Q: What does PBE give for layered LiCoO2 [R-3m] (+1% uniaxial strain along [0001])?
A: The strain energy E_s is 0.395 meV atom⁻¹ and the uniaxial stress (+ tensile, − compressive) is 1.959 GPa.

Q: What does SevenNet-l3i5 (machine-learned potential) give for monoclinic Hf2NbVN4 [C2/m, No. 12] (-1.6% uniaxial strain along [010])?
A: The strain energy E_s is 2.139 meV atom⁻¹ and the uniaxial stress (+ tensile, − compressive) is -3.943 GPa.

Q: What does PET-OMAD-S (machine-learned potential) give for tetragonal TiHfCN [P4/mmm, No. 123] (+1.5% biaxial strain in the (001) plane, other dimensions held)?
A: The strain energy E_s is 9.663 meV atom⁻¹ and the mean in-plane normal stress in the tension-positive convention is 9.112 GPa.

Task: estimate the PBE result for rocksalt LiCl [Fm-3m, No. 225] (+3% biaxial strain in the (111) plane, other dimensions held).
Answer: strain energy E_s 7.156 meV atom⁻¹ and mean in-plane normal stress in the tension-positive convention 2.078 GPa

Q: What does PET-OMat-S (machine-learned potential) give for MnFe3 [C2/m] (+4.5% uniaxial strain along [001], other dimensions held) (remark: doubtful)?
A: The strain energy E_s is 11.71 meV atom⁻¹ and the uniaxial stress (+ tensile, − compressive) is 7.940 GPa.

Q: What does MACE-MPA-0 (machine-learned potential) give for RbFe2S3 [Cmcm] (+0.8% uniaxial strain along [100])?
A: The strain energy E_s is 0.191 meV atom⁻¹ and the uniaxial stress (+ tensile, − compressive) is 0.344 GPa.

Task: estimate the MACE-MPA-0 (machine-learned potential) result for Al4PAs2Sb [R3m] (+0.5% uniaxial strain along [0001]).
Answer: strain energy E_s 0.204 meV atom⁻¹ and uniaxial stress (+ tensile, − compressive) 0.544 GPa

Task: estimate the r²SCAN result for SiGe [P-6m2] (-1.5% biaxial strain in the (10-10) plane, other dimensions held).
Answer: strain energy E_s 7.164 meV atom⁻¹ and mean in-plane normal stress in the tension-positive convention -3.522 GPa

Q: What does PET-OMat-S+D3(BJ) (machine-learned potential) give for monoclinic MgZnO2 [Cm, No. 8] (+1.5% biaxial strain in the (001) plane)?
A: The strain energy E_s is 2.969 meV atom⁻¹ and the mean in-plane normal stress in the tension-positive convention is 2.601 GPa.

Task: estimate the PBE result for GaAlNP [P3m1] (-1.2% uniaxial strain along [11-20]).
Answer: strain energy E_s 0.916 meV atom⁻¹ and uniaxial stress (+ tensile, − compressive) -1.342 GPa

Q: What does CHGNet 0.3.0 (machine-learned potential) give for tetragonal La3In4Ge [I4/mcm, No. 140] (-0.75% biaxial strain in the (110) plane)?
A: The strain energy E_s is 0.370 meV atom⁻¹ and the mean in-plane normal stress in the tension-positive convention is -0.273 GPa.

Q: What does PBE give for brookite TiO2 (-1% uniaxial strain along [010])?
A: The strain energy E_s is 0.663 meV atom⁻¹ and the uniaxial stress (+ tensile, − compressive) is -1.762 GPa.

Q: What does CHGNet 0.3.0+D3(BJ) (machine-learned potential) give for tetragonal Hg2GeSe4 [I-4, No. 82] (+1% biaxial strain in the (100) plane)?
A: The strain energy E_s is 0.399 meV atom⁻¹ and the mean in-plane normal stress in the tension-positive convention is 0.221 GPa.

Q: What does LDA give for B1 YN (-3% uniaxial strain along [110])?
A: The strain energy E_s is 13.18 meV atom⁻¹ and the uniaxial stress (+ tensile, − compressive) is -10.15 GPa.

Q: What does PBE+D3(BJ) give for hexagonal InS [P-6m2, No. 187] (+3% biaxial strain in the (0001) plane, other dimensions held)?
A: The strain energy E_s is 12.41 meV atom⁻¹ and the mean in-plane normal stress in the tension-positive convention is 2.720 GPa.

Q: What does LDA give for trigonal PbSi5C6 [P3m1, No. 156] (-3.6% biaxial strain in the (0001) plane)?
A: The strain energy E_s is 51.87 meV atom⁻¹ and the mean in-plane normal stress in the tension-positive convention is -21.92 GPa.

Task: estimate the PBE result for rhombohedral K2CdSe2O6 [R-3m, No. 166] (+1% biaxial strain in the (0001) plane).
Answer: strain energy E_s 1.009 meV atom⁻¹ and mean in-plane normal stress in the tension-positive convention 1.130 GPa

Task: estimate the GFN1-xTB (tight binding) result for orthorhombic InGa4As5 [Imm2, No. 44] (+1% biaxial strain in the (001) plane).
Answer: strain energy E_s 1.178 meV atom⁻¹ and mean in-plane normal stress in the tension-positive convention 0.772 GPa

Task: estimate the EAM (force field) result for C15 ZrMo2 [Fd-3m] (+0.8% uniaxial strain along [110]).
Answer: strain energy E_s 0.846 meV atom⁻¹ and uniaxial stress (+ tensile, − compressive) 1.863 GPa

Q: What does PBEsol give for orthorhombic SiO2 [Ima2, No. 46] (-2.4% biaxial strain in the (001) plane)?
A: The strain energy E_s is 7.392 meV atom⁻¹ and the mean in-plane normal stress in the tension-positive convention is -2.315 GPa.

Q: What does SevenNet-l3i5 (machine-learned potential) give for PdNi6In5 [Imm2] (+2% biaxial strain in the (001) plane, other dimensions held)?
A: The strain energy E_s is 10.30 meV atom⁻¹ and the mean in-plane normal stress in the tension-positive convention is 4.605 GPa.

Q: What does PET-MAD-S 1.6 (machine-learned potential) give for beta-Ti3Au [Pm-3n] (+2% biaxial strain in the (001) plane, other dimensions held)?
A: The strain energy E_s is 13.24 meV atom⁻¹ and the mean in-plane normal stress in the tension-positive convention is 6.200 GPa.

Task: estimate the CHGNet 0.3.0 (machine-learned potential) result for an isolated sheet of TaSnS4 (+1.5% uniaxial strain in its plane, at right angles to a shortest lattice vector, other dimensions held).
Answer: strain energy E_s 0.761 meV atom⁻¹ and uniaxial stress as force per unit width (positive for tension) 0.371 N/m

Q: What does optB88-vdW give for orthorhombic In4PAs2Sb [Amm2, No. 38] (+6.75% shear strain between [001] and [100])?
A: The strain energy E_s is 12.77 meV atom⁻¹ and the σ_shear is 1.980 GPa.